Calculated properties

Within DFT (PBEsol), Mo substituting for Sr in infinite-layer SrCuO2 (P4/mmm) (1 in 8) (remark: doubtful: differences from other cells or methods may come from unequal k-meshes, smearings or other settings) is found to have a largest single-site spin moment (m_max) of 1.047 μ_B.
InSr₃O (Pmma, No. 51) was studied in r2SCAN meta-GGA, where its lattice parameter a equals 9.382 Å, its lattice parameter b equals 3.981 Å and its unit-cell edge length c equals 9.020 Å.
CeSrI₄ (C2/c, No. 15) was studied in PBEsol+SOC, where its electronic DOS in a window of about ±0.4 eV centered on the Fermi energy equals 1.331 states/eV per atom, its largest single-site spin moment (m_max) equals 1.081 μ_B and its largest orbital moment magnitude on any atom equals 1.180 μ_B.
Within PET-OMAD-S (machine-learned potential), Mg2Sb3As (Cm) is found to have a transverse sound velocity vt of the polycrystalline aggregate of 2.003 km/s and a Debye characteristic temperature from elastic data of 224.3 K.
Sb substituting for S (site 2 of 3) in Cd2STe (P3m1) (1 in 9) was studied in WC (remark: doubtful: it includes the strain energy of another functional's geometry), where its ΔE_sub equals 1.88 eV.
A neutral Sc vacancy (site 1 of 2) in GaIn₃Sc₂N₆ (Pm, No. 6) (24-atom cell, from the pure elements) was studied in PET-OMat-S (machine-learned potential), where its formation energy E_f equals 8.56 eV.
Within r2SCAN meta-GGA, neutral He at an interstitial site in AlNb₂Sb₃ (P4̄m2, No. 115) (24-atom cell) is found to have an electronic DOS in a window of about ±0.4 eV centered on the Fermi energy of 0.241 states/eV per atom.
Within optB88-vdW, Al₅Ga₃PAs₇ (Pm, No. 6) (remark: doubtful: it includes the strain energy of another functional's geometry) is found to have a formation energy from the elements of -0.50 eV per atom.
A neutral Rh-on-Mg antisite (site 2 of 2) in SrMg2Rh (R3m) (32-atom cell) was studied in r2SCAN meta-GGA, where its electronic DOS in a window of about ±0.4 eV centered on the Fermi energy equals 0.541 states/eV per atom.
A two-dimensional crystal of MgTe (R3̄m, No. 166) (1 layer) was studied in HSE06+D3, where its cleavage energy Ecl equals 0.16 J/m^2.
the AlFrGe(101) surface (P4/nmm, No. 129) (7.9 Å film) was studied in DFT (PBEsol), where its E_surf equals 0.43 J/m^2.
Within r2SCAN meta-GGA, BiPd₂Y (P4/mmm, No. 123) is found to have an electronic DOS in a window of about ±0.4 eV centered on the Fermi energy of 0.497 states/eV per atom.
the PdHfSi(101̄0) surface (P6̄2m, No. 189) (18.9 Å film) was studied in OFR2, where its work function equals 4.16 eV.
Neutral He at an interstitial site in AlFe₂Ge (Pm3̄m, No. 221) (32-atom cell, from the pure elements) was studied in DFT (PBEsol), where its formation energy E_f equals 4.51 eV.
Within HSE06 hybrid DFT, a thin film exposing the (100) face of AlZn₂Mg₂ (about 13 Å thick (on the ordered crystal's own axes)) is found to have an electronic DOS in a window of about ±0.2 eV centered on the Fermi energy of 0.378 states/eV per atom.
Within r2SCAN+D3(BJ)-ATM, Ba₆NO₃F₂ (C2/m, No. 12) is found to have a V/N of 21.5 Å3/atom.
Within EAM (force field), the Al₂CuTi(112̄0) surface (R3̄m, No. 166) (7.1 Å film) is found to have an E_surf of 1.33 J/m^2.
the Zr₂Lu₂O₇(010) surface (C2/m, No. 12) (9.2 Å film) was studied in HSE06 hybrid DFT, where its calculated minimum direct band gap equals 5.072 eV.
Within r2SCAN meta-GGA, the perovskite CrInO₃(001) surface (7.7 Å film) (remark: not the ground state) is found to have a largest single-site spin moment (m_max) of 2.534 μ_B.
A neutral Hf antisite on the vanadium site in VTi₂Hf₂N₅ (R3̄m, No. 166) (40-atom cell) was studied in HSE12, where its electronic DOS in a window of about ±0.4 eV centered on the Fermi energy equals 0.272 states/eV per atom.
Within MACE-MPA-0 (machine-learned potential), Sc₅PS₄ (Immm, No. 71) is found to have a lowest Γ-point phonon frequency excluding acoustic modes (imaginary reported as negative) of 94.00 cm⁻¹.
Within PET-OMat-S (machine-learned potential), the Ga₃In₂P₅(100) surface (I4̄m2, No. 119) (7.9 Å film) is found to have an E_surf of 0.64 J/m^2.
Within HISS, Si substituting for Al in TiNbMoAl (P4mm) (1 in 8) is found to have an electronic DOS in a window of about ±0.4 eV centered on the Fermi energy of 0.329 states/eV per atom.
Within r2SCAN meta-GGA, Cd at the Zn position in Zn₃Pd₂PtMg₃ (P6̄2m, No. 189) (1 in 9) is found to have a ΔE_sub of 0.13 eV.
Within DFT (PBEsol), PtLaO₄ (P1̄, No. 2) is found to have an electronic DOS in a window of about ±0.4 eV centered on the Fermi energy of 0.524 states/eV per atom.
the Cr₄V₅(110) surface (I4/mmm, No. 139) (6.1 Å film) was studied in DFT-LDA, where its work function equals 5.13 eV.
Al at the Co position (site 6 of 7) in Ni₅Pd₂Co₇ (P3m1, No. 156) (4.76% Al) was studied in DFT (PBEsol), where its lattice parameter a equals 2.521 Å, its unit-cell edge length c equals 28.42 Å, its doped-site bond distance d_avg, averaged over the 12 nearest neighbours equals 2.504 Å and its volumetric strain based on volume per atom equals 0.422 %.
Within r2SCAN meta-GGA, a neutral Ta vacancy (site 1 of 3) in Ta3Mo3C4 (P4mm) (40-atom cell, from the pure elements) is found to have a formation energy E_f of 4.35 eV.
Zn at the Ga position (site 1 of 3) in SnGa₄Pd₃Ba₂ (C222, No. 21) (1 in 12) was studied in rev-vdW-DF2 (remark: doubtful: a reported test of magnetic order or of stability may not show what is said of it), where its electronic DOS in a window of about ±0.4 eV centered on the Fermi energy equals 0.513 states/eV per atom.
The (010) surface of Fe5NiAl6 (Cmmm) (18.1 Å film) was studied in PET-OMat-S (machine-learned potential), where its E_surf equals 1.94 J/m^2.
the Ni₃PdPtFe₅(110) surface (P4mm, No. 99) (5.5 Å film) was studied in r2SCAN meta-GGA (remark: doubtful), where its DOS spin polarization near EF equals -63.91 %.
Within r2SCAN meta-GGA, O at the N position (site 1 of 2) in WMg₃N₃ (Cmcm, No. 63) (4.17% O) is found to have a calculated energy gap between occupied and unoccupied states of 0.000 eV.